First-principles data

Within LDA on r²SCAN+rVV10 geometries, a short-circuited CoSi2(001)/Hf0.5Zr0.5O2(001)/CoSi2(001) capacitor with a ferroelectric Pca2_1 film and Si-terminated electrodes (8 cation planes thick, ordered alloy, fluorite-type CoSi2 strained to fit the film, abrupt single-domain model, polarization counted from cubic fluorite, with 1 O removed for each outermost cation at its top interface, at the bottom electrode) (remark: the same calculation in r2SCAN+rVV10 missed its lab check; the electrode is strained by up to 5.1%; electrons in the film probably pin an interface's barrier; includes any change in the interface's bonding) is found to have an electron barrier change ΔΦn upon polarization switching (away from the electrode minus toward it) of -0.31 eV.
Within PBEsol on r²SCAN geometries, rhodium interstitial in amorphous Hf2Si2O5N2 (net charge 0, mean of the cells) (remark: not checked against measurements; a learned potential made the glass) is found to have a migration energy barrier to a distance of 10 Å, referenced to the lowest site of 2.11 eV.
Within DD-r²SCAN, the point defect Sb(Ga) in zinc-blende GaSb (net magnetization 0 μB (q = +2), 1 μB (q = +1)) (remark: such values missed their lab check) is found to have an energy released on relaxing charge state +2 from the equilibrium geometry of charge state +1 to its own of 0.09 eV, a Huang–Rhys factor S for relaxation in charge state +2 from the geometry of charge state +1 of 6.5, an effective vibrational quantum ħΩ at charge +2 along the generalized coordinate Q between charge states +2 and +1 of 13 meV, an energy released on relaxing charge state +1 from the equilibrium geometry of charge state +2 to its own of 0.09 eV, a Huang–Rhys factor S for relaxation in charge state +1 from the geometry of charge state +2 of 6.4 and an effective vibrational quantum ħΩ at charge +1 along the generalized coordinate Q between charge states +2 and +1 of 13 meV.
The In(Hf)–Li(i) complex in monoclinic HfO2 (charge state 0) was studied in r2SCAN (remark: such values missed their lab check, which had only other elements), where its initial-state Hf 4f core-level binding energy shift relative to the pristine crystal for an atom 3.0 Å from the defect center equals -0.03 eV, its initial-state Hf 4f core-level binding-energy shift relative to the perfect crystal (single atom 3.4 Å from the defect center, lower value of the 2 inequivalent sites at that distance) equals -0.02 eV, its initial-state Hf 4f core-level shift (CLS, binding-energy scale) from pristine bulk for one atom in the shell 3.4 Å from the defect center, higher in value of the shell's 2 site classes equals 0.04 eV and its initial-state Hf 4f core-level binding energy shift relative to the pristine crystal for an atom 3.7 Å from the defect center equals 0.10 eV.